DFT results

monoclinic ordered NbWS$_{1.5}$Se$_2$Te$_{0.5}$ in Cm was studied in rev-vdW-DF2, where its computed band gap equals 0.00 eV.
Within PBE+D3, tetragonal ordered Ga$_{0.5}$Al$_{0.5}$Sb in P-4m2 is found to have a computed band gap of 0.70 eV.
Within DFT-HSE06, monoclinic Sc$_2$SbAsSe$_4$Te$_2$ in Pm is found to have a computed band gap of 0.81 eV.
monoclinic La$_2$YScO$_6$ (010) in Cm (7.5 Å thick) was studied in DFT-HSE06, where its computed band gap equals 4.07 eV.